Simulation summary

We ran OFR2 on PdSr2Zn in R3m, No. 160 and found that its N(E) within ~0.2 eV of E_F is 0.607 states/eV per atom and its Fermi velocity averaged over the Fermi surface is 5.001 10⁵ m/s.